Simulation summary

- HZO in #115: PBE0@PBE calculated E_g (direct) 7.115 eV
- CdPb5O6, 2D slab, +1% in-plane uniaxial strain perpendicular to the shortest lattice vector: PBEsol calculated E_g (direct) 2.312 eV
- tetragonal tungsten trioxide in #129, +1% uniaxial deformation along [110]: GW (G0W0 from PBE) calculated E_g (direct) 1.126 eV; vs experiment: unstrained WO3 (P21/c): smallest direct gap = 3.5 eV (direct optical gap, photoelectrochemical)
- InGa3Al2P2As4 in P1, -1% uniaxial strain along [100]: r2SCAN calculated E_g (direct) 1.544 eV
- In4Ga3BN8 in #6: mBJ calculated E_g (direct) 1.275 eV
- TiSi5N8 in I-4: RPBE calculated E_g (direct) 2.809 eV
- LuAlO3 in R3c: HSE06@PBE calculated E_g (direct) 7.059 eV
- Ga2Al3P5 in #119: HSE06 calculated E_g (direct) 2.341 eV